Nb1 O4 Zr1 (P-4m2), Si substituting for Nb (Si_Nb), 1-in-4 doping, with -2.4% equibiaxial strain parallel to (001) by PBEsol -> a 3.473 Å, cell parameter along the c axis 5.092 Å, mean dopant-site bond length (CN = 8) 2.140 Å, volume change per atom -0.755 %
B3Sb2As (Imm2), (100) surface, 7.2 Å film by PBE0@PBE -> ionization potential 5.63 eV